DFT results

| Crystal | Symmetry | Case | Theory | Remark | Result | experiment |
|---|---|---|---|---|---|---|
| NiAs-type magnesium selenide(11-20) surface | - | 11.5 Å film | PBEsol | - | calculated smallest direct gap 2.226 eV | bulk MgSe (zinc blende, F-43m): band gap 4.05 eV (300 K) |
| trigonal ordered Ga0.5Al0.5As | P3m1 | neutral V(Al) (site 2 of 3), 36-atom cell, from the pure elements | SevenNet-0 (machine-learned potential) | - | formation energy 2.57 eV | - |
| orthorhombic yttrium monoaluminate | - | - | HISS | - | calculated widest gap near the Fermi level 8.386 eV; calculated gap between filled and empty levels 8.386 eV | - |
| NiO2 | P63mc | sheet, 2 layers | r2SCAN+rVV10 | - | cleavage energy 0.40 J/m² | - |
| tetragonal InZr2ScN | P4/mmm | neutral O(i), 30-atom cell | HSE06 | - | density of states within about 0.4 eV of the Fermi level 0.458 states/eV per atom | - |
| tetragonal Nb2La2O5S2 | I4/mmm | neutral V(S), 33-atom cell | HSE06 | - | density of states within about 0.4 eV of the Fermi level 0.256 states/eV per atom | - |
| hexagonal GaHf5Sb3 | P6_3/mcm | Sn(Sb), 1 in 12 | r2SCAN | - | density of states within about 0.4 eV of the Fermi level 0.375 states/eV per atom | - |
| trigonal Mo2WTaP4 | P3m1 | - | r2SCAN+SOC | - | density of states within about 0.2 eV of the Fermi level 0.393 states/eV per atom | - |
| CaSb | P63/mmc | - | MS-PBEl | - | formation energy -0.89 eV per atom | - |
| monoclinic Al2InB2As5(010) surface | Cm | 3.8 Å film | HISS | - | ionization potential 6.06 eV | - |
| tetragonal Al4Mo(100) surface | I4/m | 9.8 Å film | HISS | - | calculated band gap 0.00 eV | - |
| trigonal disodium sulfite (Na2SO3) | P-3 | N(O), 1 in 18 | LDA | - | calculated widest gap near the Fermi level 3.442 eV; calculated gap between filled and empty levels 0.785 eV | - |
| tetragonal titanium(II) telluride (TiTe) | I4_1md | neutral Te(i), 36-atom cell | rSCAN | - | calculated gap between filled and empty levels 0.000 eV | - |
| triclinic Sn2Ga2Au5 | P-1 | - | vdW-DF-cx | - | density of states within about 0.4 eV of the Fermi level 0.341 states/eV per atom | - |
| trigonal Ga4In4S3Se5 | P3m1 | neutral Ga(i), 48-atom cell | mBEEF | - | calculated widest gap near the Fermi level 0.623 eV; calculated gap between filled and empty levels 0.000 eV | - |
| cubic PbTe2 | Pa-3 | neutral Pb(Te), 24-atom cell, Pb-rich | HSE06 | doubtful: it includes the strain energy of another functional's geometry | formation energy 0.77 eV | - |
| monoclinic SbVO4(001) surface | P2_1/c | 5.2 Å film | r2SCAN | not the ground state | surface energy 0.71 J/m² | - |
| rhombohedral Ag2AuCa4 | R-3m | Cd(Ag), 1 in 8 | vdW-DF-cx | doubtful: it includes the strain energy of another functional's geometry | substitution energy 0.06 eV | - |
| orthorhombic SnPb3SeTe3 | Pmm2 | - | MS2 | - | calculated widest gap near the Fermi level 0.287 eV; calculated gap between filled and empty levels 0.287 eV | - |
| tetragonal CuPd9Pt2 | P4/mmm | neutral V(Cu), 48-atom cell, from the pure elements | r2SCAN+SOC | doubtful: it includes the strain energy of another functional's geometry | formation energy 1.49 eV | - |
| Sc6Si2Te3Se | P-1 | - | r2SCAN+SOC | - | density of states within about 0.4 eV of the Fermi level 0.366 states/eV per atom | - |
| InAl2NAs2 | P3m1 | (11-20) surface, 7.7 Å film | r2SCAN+rVV10 | - | electron affinity 4.34 eV | - |
| tetragonal nickel(II) aluminate (NiAl2O4) | I4_1/amd | Rh(Al), 1 in 8 | r2SCAN | - | density of states within about 0.4 eV of the Fermi level 0.004 states/eV per atom; net spin moment of the cell 8 μB; largest spin moment on one atom 1.699 μB | - |
| orthorhombic Ga6PSb5 | Pmm2 | Al(Ga) (site 3 of 4), 1 in 24 | r2SCAN | - | lattice constant a 4.256 Å; lattice constant b 12.81 Å; lattice constant c 5.999 Å; mean distance from the doped site to its 4 nearest neighbours 2.643 Å; change in volume per atom 0.117 % | - |